Computed values

| formula | space group | system | functional | remark | result |
|---|---|---|---|---|---|
| threefold-coordinated Si with back bonds to one Ge, one O and one Si near the interface of HfO2/SiO2 on Si-strained Si0.5Ge0.5(001) | - | 0.4 Å into the Si0.5Ge0.5 from interface 4, the lower (001) face of Si0.5Ge0.5 against SiO2, total charge 0, reaction: among the atoms of Si• + HF, a step that breaks Hf-F and forms Si-F | LC-ωPBE | one path at one site in one model; a more direct path may be much lower; the products have a lower arrangement; not checked against measurements | reverse barrier 1.02 eV |
| Cu at the Ir/TaN coincidence phase boundary, (111) plane of Ir against the N-terminated (0001) plane of WC-type TaN | - | area per solute 1.02 nm², supercell with 16:13 surface cells, rotation angle 13.9°, in-plane strains in TaN of 2.7% and 2.7% | DFT (PBEsol) | not checked against measurements; an idealized interface, with no sites tried inside the TaN | segregation energy from a substitutional site in bulk Ir (negative if bound) (most stable site) -1.09 eV |
| amorphous In-Ga-Zn oxide (In:Ga:Zn = 2:1:2) | - | O atom (neighbours Ga at 1.82 Å (which has 4 O), Zn at 2.00 Å (4 O), In at 2.16 Å (5 O), In at 2.40 Å (6 O)), defect-free, quenched sample 7, 1 eV broadening, energy scale calibrated to ZnO's measured peak | LAK with a full core hole on r2SCAN geometries | not checked against measurements; a learned potential made the glass | peak cross-section of the O K-edge absorption (1st of 3 peaks) 0.85 Mb; peak cross-section of the O K-edge absorption (2nd of 3 peaks) 0.80 Mb; peak cross-section of the O K-edge absorption (3rd of 3 peaks) 0.80 Mb |
| reaction CH3C(CH2)CH2* → tmm* + H* on Al-terminated Ni2Al3(10-11) | - | tmm: trimethylenemethane | RPBE//rev-vdW-DF2 | - | activation barrier from the adsorbed reactant 0.94 eV |
| luzonite Ga3AlAs4 | P-43m | vanadium (V, which isn't a vacancy) on Al's site, an ordered alloy | r2SCAN with HSE06 band edges | this method missed its lab check | highest stable charge 0.00 e; lowest stable charge -1 e |
| Mg3CdTe4 | P-43m, #215 | Sc_Mg defect, chemically ordered alloy, elemental reservoirs (Δμ_i = 0 for all species) | HSE06 hybrid DFT | a hybrid suits this metal reservoir poorly; not checked against measurements | formation energy with Fermi level in mid gap -0.37 eV; most stable charge with Fermi level in mid gap 1 e; formation energy with Fermi level at valence band top (charge +1) -1.75 eV; formation energy with Fermi level at valence band top (charge 0) 0.40 eV |
| gaseous WO2Cl | - | name: chlorodioxotungsten | binary-encounter-Bethe (BEB) theory on G0W0 levels//ωB97X-D3(BJ) | not checked against measurements | total electron-impact ionization cross section at 100 eV 10.5 Å²; total electron-impact ionization cross section at 200 eV 8.70 Å²; total electron-impact ionization cross section at 500 eV 5.29 Å²; total electron-impact ionization cross section at 1000 eV 3.25 Å² |
| otherwise clean (001) surface of GaAs in the β2(2×4) structure | - | reaction C(CH3)3* → H* + CH2C(CH3)2(g) (β-hydride elimination; the group's β H atom goes to the Ga atom that bore the alkyl) at a threefold atom at the trench's edge and the dimer atom that it bears (Ga-C(CH3)3 and bare As), A = 2.55 nm² per surface cell | transition-state theory on HSE06-D3(BJ)//r2SCAN+rVV10 | not checked against measurements | log10 of the rate constant of crossing the barrier in s⁻¹ (400 °C) 3.4; log10 of the rate constant of crossing the barrier in s⁻¹ (550 °C) 5.4; log10 of the rate constant of crossing the barrier in s⁻¹ (700 °C) 6.8 |
| hydroxylated α-Al2O3(0001) surface bearing 15.3 bridging OH per nm² | - | reaction O-Ta(NMe2)4* + H2O → O-Ta(NMe2)3(OH)* + HNMe2 (co-reactant's ligand exchange; following O-H* + Ta(NMe2)5 → O-Ta(NMe2)4* + HNMe2; the grafted Ta is bonded to one O of the surface), in-plane supercell area of 1.37 nm² | transition-state theory on HSE06-D3(BJ)//r2SCAN+rVV10 | r2SCAN+rVV10 missed its lab check on barriers; a higher saddle may lie on the way | log10 of the rate of crossing the barrier in s⁻¹ (from the gas at 1 Torr, per free site, 100 °C) -0.9; log10 of the rate of crossing the barrier in s⁻¹ (from the gas at 1 Torr, per free site, 200 °C) -0.4; log10 of the rate of crossing the barrier in s⁻¹ (from the gas at 1 Torr, per free site, 300 °C) -0.1; log10 of the rate of crossing the barrier in s⁻¹ (from the gas at 1 Torr, per free site, 400 °C) 0.1; log10 of the rate constant of crossing the barrier in s⁻¹ (from the adsorbed state, 100 °C) 2.0; log10 of the rate constant of crossing the barrier in s⁻¹ (from the adsorbed state, 200 °C) 4.1 |
| CH2N* → HCN* + H* on Si-terminated Mo3Si(110) with 17.7 Si/nm² preadsorbed | - | in-plane cell area 1.35 nm² | harmonic transition-state theory on r2SCAN+rVV10//rev-vdW-DF2 | the same calculation in rev-vdW-DF2 missed its lab check on clean surfaces' barriers; the surface itself rearranges; the layer rearranges into a lower form than its reference; the search may have missed a lower arrangement of the layer | log10 of the backward rate constant in s⁻¹ (300 °C, per site at unit coverages) 5.4 |
| the reaction Mo((CH3)3CN)2(N(CH3)2)2* → Mo((CH3)3CN)(N(CH3)2)2* + (CH3)3CN* on Mo(110) precovered with 4.6 CO per nm² | - | 1.75 nm² cell | harmonic transition-state theory on r2SCAN+rVV10//rev-vdW-DF2 | the same calculation in rev-vdW-DF2 missed its lab check on clean surfaces' barriers; any barrier to entering the layer is left out; may be too fast, as any rise to the separated fragments isn't counted | log10 of the reaction probability per collision from the gas (300 °C, if the layer doesn't block it) 0.0 |
| solid Mg(C14H29N2Si)2 (C14H29N2Si has SMILES C[Si](C)(CN1CCCCC1)[N-]C1CCCCC1) | - | molecular solid, P2/c, 4 f.u. per primitive cell | rev-vdW-DF2 | - | mean Mg-N bond length 2.117 Å; shortest intermolecular H-H contact 2.01 Å; shortest intermolecular C-H contact 2.93 Å; shortest intermolecular C-C contact 3.73 Å |
| monoclinic ZrO2 | - | Ag_Zr defect, total magnetic moment 1 μB for q = +2 and 0 μB for q = +1, metastable configuration at q = +1 | r2SCAN meta-GGA | the same atoms are lower as another defect; one charge would lose its carrier to a band; the host also self-traps holes; from an extrapolated curve; such barriers missed their lab check, and real ones can be far lower | classical capture barrier from the configuration-coordinate curves (hole capture at charge +1) 0.33 eV; Marcus capture barrier (hole capture at charge +1) 0.34 eV |
| SiO2 on Si0.75Ge0.25(001) strained to Si | - | Si dangling bond (backed by two Si and one Ge, a centre of the Pb family) near the interface, 0.9 Å into the Si0.75Ge0.25 from interface 1, total charge 0, reaction: Si• + H2S → Si-SH + H | r2SCAN + transition-state theory with a kT/h prefactor | one path at one site in one model; the released atom ends up bonded, not free; not checked against measurements | log10 of the zero-point-corrected forward rate per second (at 125 °C) 8.8; log10 of the zero-point-corrected forward rate per second (at 400 °C) 10.7; log10 of the zero-point-corrected reverse rate per second (at 125 °C) 2.3; log10 of the zero-point-corrected reverse rate per second (at 400 °C) 6.9 |
| gas-phase ion-pair formation e⁻ + Ru(vtms)(CO)3 → Ru(vtms)(CO)2⁻ + CO⁺ + e⁻ | - | vtms: vinyltrimethylsilane | PBE0-D3(BJ)//ωB97X-D3(BJ) | not checked against measurements | thermochemical threshold energy at 0 K 13.92 eV |
| interstitial O near the interface of SiO2 on the polar faces of 4H-SiC | - | 0.6 Å into the amorphous SiO2 from interface 2, the C face, (000-1), of 4H-SiC against SiO2, bonded to 2 Si at charge 0, bonded to 2 Si at charge -2 | HSE06 hybrid DFT | one site in one model; a metastable level; includes a wider rearrangement of the stack; its rebonding leaves an atom further out short of a bond; the defect moves or rebonds away from this site; this method missed its lab check; includes rebonding | vertical level above valence band of 4H-SiC (charge -1 to 0) 0.41 eV; relaxation energy after the vertical transition (charge -1 to 0) 2.66 eV; mass-weighted displacement ΔQ between the charge states (0/-1) 7.1 amu^½ Å |
| Ir | Fm-3m | randomly placed S atoms on Ir sites, 2.9 per 100 lattice sites | DFT (PBEsol) | not fully relaxed | shortest distance from S to the nearest S 2.91 Å; shortest distance from S to the nearest Ir 2.30 Å; shortest distance from Ir to the nearest Ir 2.64 Å |
| the reaction Cu(C2H5)* → Cu(C2H4)* + H* on Al/Cu-terminated θ-CuAl2(101) | - | - | harmonic transition-state theory on rev-vdW-DF2 | this method missed its lab check on barriers | log10 of the forward rate constant in s⁻¹ (200 °C) 2.9; log10 of the forward rate constant in s⁻¹ (300 °C) 4.7; log10 of the forward rate constant in s⁻¹ (400 °C) 5.9; log10 of the backward rate constant in s⁻¹ (300 °C, per site at unit coverages) 6.5 |
| RuTi | Pm-3m, #221 | vacancy-assisted Ca migration, on the Ti sublattice, in a pair with one Ti vacancy | r2SCAN meta-GGA | not checked against measurements; an upper bound; activation energies built on it missed their lab check | migration barrier (in all three dimensions) 2.60 eV; top of the highest hop in which the guest moves (above the lowest guest-vacancy pair) 1.39 eV |
| vapor-phase conversion of SnHCl and SiH4 into SnH2 and SiH3Cl by exchange of ligands | - | - | ωB97X-D3(BJ) | - | Sn-Cl distance (reacting bond in the first reactant) 2.36 Å; Sn-Cl Mayer bond order (reacting bond in the first reactant) 0.99; Hirshfeld charge on the Sn in the first reactant 0.39 e; Si-H distance (reacting bond in the second reactant) 1.48 Å; Si-H Mayer bond order (reacting bond in the second reactant) 0.96; Hirshfeld charge on the Si in the second reactant 0.29 e |
| the reaction Al(CH3)3* → Al(CH3)2* + CH3* on Rh(111) precovered with 1.9 acac per nm² | - | 1.57 nm² cell, acac: acetylacetonate | r2SCAN+rVV10//rev-vdW-DF2 | the same calculation in rev-vdW-DF2 missed its lab check on clean surfaces' barriers; an adsorbed state may be short-lived; the slab's lower magnetic state isn't used | activation barrier from the adsorbed reactant 0.13 eV |
| elementary step CH3CH2CH3* → CH3CHCH3* + H* at the Si/Ti-terminated (0001) surface of Ti5Si3 | - | - | harmonic transition-state theory on rev-vdW-DF2 | this method missed its lab check on barriers; the program warned about an electronic state | log10 of the forward rate constant in s⁻¹ (200 °C) 10.3; log10 of the forward rate constant in s⁻¹ (300 °C) 10.6; log10 of the forward rate constant in s⁻¹ (400 °C) 10.9; log10 of the backward rate constant in s⁻¹ (300 °C, per site at unit coverages) -4.7; log10 of the reaction probability per collision from the gas (300 °C) -1.7 |
| the transition state of the gas-phase protolysis TiF4 + CH3CH2OH → Ti(CH3CH2O)F3 + HF | - | singlet path | ωB97X-D3(BJ) | - | Ti-F distance (breaking bond) 2.12 Å; Ti-F Mayer bond order (breaking bond) 0.43; H-O distance (breaking bond) 1.24 Å; H-O Mayer bond order (breaking bond) 0.40; Ti-O distance (forming bond) 1.92 Å; Ti-O Mayer bond order (forming bond) 0.71 |
| gaseous ZnEt(SiMe3) | - | name: ethyl(trimethylsilyl)zinc | binary-encounter-Bethe (BEB) theory on G0W0 levels//ωB97X-D3(BJ) | not checked against measurements | total electron-impact ionization cross section at 10 eV 0.433 Å²; total electron-impact ionization cross section at 12 eV 1.37 Å²; total electron-impact ionization cross section at 15 eV 3.90 Å²; total electron-impact ionization cross section at 20 eV 9.23 Å²; total electron-impact ionization cross section at 30 eV 16.5 Å²; total electron-impact ionization cross section at 50 eV 22.0 Å² |
| GaP | - | Pt_Ga defect, charge -2, spin 1/2, about Cs symmetry, nucleus: P with 3 Ga at 2.31 to 2.33 Å and 1 Pt at 2.32 Å, 2.32 Å from the atom with the most spin, mean of 2 alike | r2SCAN on HSE06 geometries | - | net spin on the atom (in its Voronoi cell) 0.050 electrons |
| BN | F-43m, #216 | interstitial Br diffusion, path: the lowest for long-range travel, charge -1 | HSE06 hybrid DFT | not checked against measurements | migration barrier 4.18 eV |
| H interstitial at the Σ5 (310)[001] symmetric tilt GB in fcc Cu | - | boundary decorated with one H atom per 0.20 nm², elongated along its normal at 0 K with the cross-section held fixed, bicrystal cell of 40 sites, smallest width 3.6 Å, interboundary distance 12 Å, strain computed from the undecorated bicrystal's length | r2SCAN meta-GGA | - | distance between the Cu-Cu neighbours that the load stretches most (at the highest stress) 3.99 Å; radius of the largest void, to the nearest nucleus (at the highest stress) 2.1 Å; largest lateral slip between neighbouring atoms (at the highest stress) 0.2 Å |
| Pt(111) with adsorbed CHCCHCHCHO | - | - | r2SCAN+rVV10//rev-vdW-DF2 | the same calculation in rev-vdW-DF2 missed its lab check | adsorption energy (negative if bound) -3.98 eV; formation energy (against CH4(g), H2O(g) and H2(g)) 6.16 eV |
| MgCp2 adsorbed on fluorinated bixbyite Y2O3(111), with 3.1 bridging F per nm² | - | coverage 0.52 per nm², intact | rev-vdW-DF2//r2SCAN+rVV10 | not checked against measurements; partly dissociated, with a bond stretched by over 18% | adsorption energy (negative if bound) -1.70 eV |
| Au | Fm-3m, #225 | substitutional In solute on the Au site at a coherent (111) twin boundary | PBEsol on rescaled r2SCAN geometries (VASP) | not checked against measurements | segregation energy (on the site nearest the fault plane, negative if bound) -0.049 eV |
| TiAlN2 | I41/amd | Rh migration by the vacancy mechanism, an ordered alloy, on N's site, paired with a vacancy of N | optB86b-vdW on r2SCAN geometries | not checked against measurements | solute-vacancy binding energy (positive if they attract) 0.97 eV |
| amorphous In2O3 | - | O atom (bonded to 3 In at 2.00 to 2.12 Å), defect-free, quenched sample 5 | r2SCAN with semicore states | such values missed their lab check; a learned potential made the glass | quadrupole coupling C_Q of ¹⁷O 5.78 MHz |